Simulation summary

Formula, System, Theory, Remark, Result
the reaction Ir(acac)3* → Ir(CH3C(O)CHC(CH2)O)(acac)2* + H* on Si-terminated IrSi(011) (axes b < a < c), acac: acetylacetonate, harmonic transition-state theory on RPBE//rev-vdW-DF2, "the barrier may be too low, as DFT didn't follow the whole path; the reactant is unbound in this method, so this means little", log10 k_fwd (s⁻¹) at 200 °C -3.4; log10 k_fwd (s⁻¹) at 300 °C -0.7; log10 k_fwd (s⁻¹) at 400 °C 1.1
second transition state for Ga–O bond cleavage in Ga(OH)2(H2O)-OGa(OH)2(H2O) (Ga2O3 cluster model) by NH3 in aqueous solution, "3 further explicit waters, etchant at 1 mol/L, a path on which the metal first binds the new group; at this point: Ga-O breaks", ωB97M-V/SMD//B3LYP-D4, -, Wiberg bond order between the central Ga and the leaving O 0.10; central Ga atomic charge (IAO) 1.35 e; IAO-derived partial atomic charge on the O being displaced -0.89 e
"wurtzite AlN with B on 25% of the cation sites, with the dopants confined to every second basal plane", "stress-free, Al36B12N48 cell", DFT-HSE06, not checked against measurements, cell length a 3.007 angstrom; c-axis lattice parameter 4.754 angstrom
bare (110) face of molybdenum, "Mo(C6H6)2 adsorbed on a full inhibitor layer of butanethiol (bound by BuSH → C4H9S* + ½ H2; 5.9 per nm²), less one molecule per cell,, 1.54 nm² surface unit cell, gas-phase pressure of 10 Pa", transition-state theory on optB88-vdW//r²SCAN+rVV10, not checked against measurements; a structure isn't fully relaxed; with estimated vibrations, "base-10 logarithm of the equilibrium fractional coverage of the intact adsorbate at 250 °C, without reactions -6.1"